Calculated properties

| compound | case | method | remark | result |
|---|---|---|---|---|
| missing oxygen atom with 2 added hydrogen atoms near the Ge(001)/HfO$_2$ interface | 0.4 Å inside the amorphous HfO$_2$ layer from interface 1, the top (001) Ge face | HSE06 hybrid DFT | one site in one model; its rebonding leaves an atom further out short of a bond | integrated spin density in charge state -2 0.00 μB |
| O vacancy with 2 added H atoms near the amorphous Al$_2$O$_3$/amorphous SiO$_2$ interface | a-Al$_2$O$_3$ side of interface 1, d = 5.2 Å | HSE06 hybrid DFT | one site in one model | integrated spin density in charge state +2 0.00 μB |
| Si vacancy with added H near the interface of Si$_3$N$_4$ on Si(001) | d$_{int}$ = 3.8 Å (in Si, from interface #1) | HSE06 hybrid DFT | one site in one model | integrated spin density in charge state 0 1 μB; H–Si bond length, the shortest bond of the H atom, in charge state 0 1.493 angstrom; partial charge of the hydrogen atom from intrinsic atomic orbitals, charge state 0 -0.09 e; largest atomic Hirshfeld spin population, on Si, charge state 0 0.49 μB |
| oxygen-vacancy–nitrogen complex near the interface of an amorphous HfO$_2$ film on amorphous InGa$_3$Zn$_2$O$_8$ | a-InGa$_3$Zn$_2$O$_8$ side of interface 1, d = 1.4 Å | HSE06 hybrid DFT | one site in one model | integrated spin density in charge state -1 0.00 μB; N–Ga bond length, the shortest bond of the N atom, in charge state -1 1.854 angstrom; partial charge of the nitrogen atom from intrinsic atomic orbitals, charge state -1 -1.07 e |
| single aluminum vacancy near the interface of fully strained Al$_{0.25}$Ga$_{0.75}$N on (0001)-oriented GaN | 1.6 Å into Al$_{0.25}$Ga$_{0.75}$N from interface 1, Ga-face (0001) GaN against Al$_{0.25}$Ga$_{0.75}$N, site bonded to 4 N | HSE06 hybrid DFT | one site in one model; the defect moves or rebonds away from this site | integrated spin density in charge state +3 0.00 μB; d(N–N), shortest across the vacancy in the +3 charge state 1.26 angstrom |
| vacant N site near the boundary between SiO$_2$ and GaN(1$\bar{1}$00) | 6.2 Å into the GaN from interface 1, site bonded to 4 Ga | HSE06 hybrid DFT | one site in one model | integrated spin density in charge state -1 0.00 μB; d(Ga–Ga), shortest across the vacancy in the -1 charge state 2.68 angstrom |
| As_Ga near the Al$_2$O$_3$/cation-terminated In$_{0.5}$Ga$_{0.5}$As(001) interface | depth 0.6 Å into In$_{0.5}$Ga$_{0.5}$As from interface 1 (top cation-terminated In$_{0.5}$Ga$_{0.5}$As(001)/Al$_2$O$_3$ interface), bonded to 2 As and 2 O | HSE06 hybrid DFT | one site in one model | integrated spin density in charge state 0 0.00 μB; As–O bond length, the shortest bond of the As atom, in charge state 0 1.737 angstrom; partial charge of the arsenic atom from intrinsic atomic orbitals, charge state 0 0.91 e |
| interstitial titanium impurity in amorphous hydrogenated silicon-rich nitride (SiN:H, 13% H) | q = +3, average of the lowest-energy sites of the cells | r2SCAN meta-GGA | the glass is a bond-switching model; the guest binds to a flaw of the glass in some cells | total magnetization 1 μB |
| interstitial H near the interface of nitrided SiO2 on Si0.75Ge0.25(110) strained to Si | 0.5 Å into the amorphous SiO2 from interface 1, bonded to 1 N at charge +1, bonded to 1 Si at charge -1 | HSE06 hybrid DFT | one site in one model | integrated spin density in charge state +1 0.00 μB; H–N bond length, the shortest bond of the H atom, in charge state +1 1.031 angstrom; partial charge of the hydrogen atom from intrinsic atomic orbitals, charge state +1 0.32 e |
| O-vacancy defect near the interface of an amorphous La$_2$O$_3$ film on amorphous HfO$_2$ | 3.2 Å from interface 1 in a-HfO$_2$, coordinated by 4 Hf | HSE06 hybrid DFT | one site in one model; the defect moves or rebonds away from this site | integrated spin density in charge state +2 0.00 μB; d(Hf–Hf), shortest across the vacancy in the +2 charge state 3.39 angstrom |
| near-interface Si dangling-bond defect in HfO$_2$/Si(001) (three Si neighbors) after substitution of As for the undercoordinated atom | 0.6 Å deep in Si, interface 1, top HfO$_2$/Si(001) interface | HSE06 hybrid DFT | one site in one model | integrated spin density in charge state 0 0.00 μB; As–Si bond length, the shortest bond of the As atom, in charge state 0 2.393 angstrom; partial charge of the arsenic atom from intrinsic atomic orbitals, charge state 0 -0.21 e |
| oxygen-vacancy–nitrogen complex near the interface of an amorphous Hf$_{0.5}$Zr$_{0.5}$O$_2$ film on amorphous SiO$_2$ | a-Hf$_{0.5}$Zr$_{0.5}$O$_2$ side of interface 1, d = 1.2 Å | HSE06 hybrid DFT | one site in one model; the defect moves or rebonds away from this site | integrated spin density in charge state +1 0.00 μB; N–O bond length, the shortest bond of the N atom, in charge state +1 1.491 angstrom; partial charge of the nitrogen atom from intrinsic atomic orbitals, charge state +1 -0.61 e |
| N substituting for O near the a-SiO$_2$/a-InGaZnO$_4$ interface | a-SiO$_2$ side, 1.3 Å from interface 1, local coordination 2 Si + 1 Zn | HSE06 hybrid DFT | one site in one model | integrated spin density in charge state -1 0.00 μB; N–Si bond length, the shortest bond of the N atom, in charge state -1 1.658 angstrom; partial charge of the nitrogen atom from intrinsic atomic orbitals, charge state -1 -1.31 e |
| missing oxygen atom with 2 added fluorine atoms near the Ge(001)/Al$_2$O$_3$ interface | 0.4 Å inside the amorphous Al$_2$O$_3$ layer from interface 1, the top (001) Ge face | HSE06 hybrid DFT | one site in one model | integrated spin density in charge state 0 0.00 μB |
| N_O near the Al$_2$O$_3$/GaN(0001) interface | 1.1 Å into amorphous Al$_2$O$_3$ from interface 1, Ga face (0001) of GaN against Al$_2$O$_3$, site bonded to 2 Al + 1 Ga | HSE06 hybrid DFT | one site in one model | integrated spin density in charge state +4 1 μB; N–O bond length, the shortest bond of the N atom, in charge state +4 1.142 angstrom; partial charge of the nitrogen atom from intrinsic atomic orbitals, charge state +4 0.23 e; largest atomic Hirshfeld spin population, on N, charge state +4 0.60 μB |
| oxygen interstitial close to the amorphous HfO$_2$/amorphous In$_2$O$_3$ interface | in a-In$_2$O$_3$, 2.9 Å from interface 2, nearest neighbours 1 Hf + 2 In (q = +1) and 4 In (q = -2) | HSE06 hybrid DFT | one site in one model; the defect moves or rebonds away from this site; a charge may be bound only by the small cell | integrated spin density in charge state +1 1 μB; O–In bond length, the shortest bond of the O atom, in charge state +1 2.081 angstrom; partial charge of the oxygen atom from intrinsic atomic orbitals, charge state +1 -0.81 e; largest atomic Hirshfeld spin population, on O, charge state +1 0.59 μB |
| Sc substituting for Al near the a-Al$_2$O$_3$/a-InGa$_3$Zn$_2$O$_8$ interface | 0.1 Å from interface 1 in a-InGa$_3$Zn$_2$O$_8$, coordinated by 5 O | HSE06 hybrid DFT | one site in one model | integrated spin density in charge state 0 0.00 μB; Sc–O bond length, the shortest bond of the Sc atom, in charge state 0 1.945 angstrom; partial charge of the scandium atom from intrinsic atomic orbitals, charge state 0 1.38 e |
| single Cl atom on free-standing h-BN (monolayer), four-atom vacancy of one N and its three neighbours, 6 rim atoms → O | atom at the site where it lands | HSE06-D3(BJ) on r2SCAN+rVV10 geometries | - | total spin moment M$_s$ 1 μB; calculated E$_{LUMO}$ − E$_{HOMO}$ at Γ (68 sheet atoms per periodic cell) 1.47 eV |
| silicon vacancy close to the Si(001)/Al$_2$O$_3$ interface | 3.0 Å into the Si from interface 2, the lower (001) face of Si against Al2O3, at a site bonded to 4 Si | HSE06 hybrid DFT | one site in one model; a broken-symmetry spin state | integrated spin density in charge state 0 0.00 μB; d(Si–Si), shortest across the vacancy in the 0 charge state 2.73 angstrom; largest atomic Hirshfeld spin population, on Si, charge state 0 -0.50 μB |
| a Ga vacancy near the interface of HfO2 on GaN(0001) | 3.5 Å into the GaN from interface 1, the Ga face, (0001), of GaN against HfO2, at a site bonded to 4 N | HSE06 hybrid DFT | one site in one model | integrated spin density in charge state -3 0.00 μB; d(N–N), shortest across the vacancy in the -3 charge state 3.42 angstrom |
| O-vacancy center plus extra H in the near-interface region of the GeO$_2$/Ge(001) structure | a-GeO$_2$ side of interface 1, d = 0.4 Å | HSE06 hybrid DFT | one site in one model; the passivant doesn't stay bonded at the defect | integrated spin density in charge state +2 1 μB; H–O bond length, the shortest bond of the H atom, in charge state +2 0.980 angstrom; partial charge of the hydrogen atom from intrinsic atomic orbitals, charge state +2 0.41 e; largest atomic Hirshfeld spin population, on Ge, charge state +2 0.47 μB |
| V_Si defect in the near-interface region of SiO$_2$-on-Si$_{0.5}$Ge$_{0.5}$(001) with Si$_{0.5}$Ge$_{0.5}$ pseudomorphically strained to Si | z = 7.9 Å into Si$_{0.5}$Ge$_{0.5}$, with z = 0 at interface 1, site surrounded by 2 Ge and 2 Si nearest neighbours | HSE06 hybrid DFT | one site in one model; the defect moves or rebonds away from this site | integrated spin density in charge state -3 1 μB; d(Si–Si), shortest across the vacancy in the -3 charge state 2.43 angstrom; largest atomic Hirshfeld spin population, on Si, charge state -3 0.15 μB |
| C dangling bond (backed by three Si) with added H near the interface of nitrided SiO2 on 4H-SiC(11-20) | interface 1, depth 0.8 Å on the 4H-SiC side | HSE06 hybrid DFT | one site in one model | integrated spin density in charge state 0 0.00 μB |
| N vacancy with added F near the interface of Si$_3$N$_4$ on the polar faces of GaN | Ga-face GaN(0001)/Si$_3$N$_4$, interface no. 1, 1.4 Å on the GaN side | HSE06 hybrid DFT | one site in one model | integrated spin density in charge state +1 1 μB; F–Ga bond length, the shortest bond of the F atom, in charge state +1 1.978 angstrom; partial charge of the fluorine atom from intrinsic atomic orbitals, charge state +1 -0.42 e; largest atomic Hirshfeld spin population, on Ga, charge state +1 0.34 μB |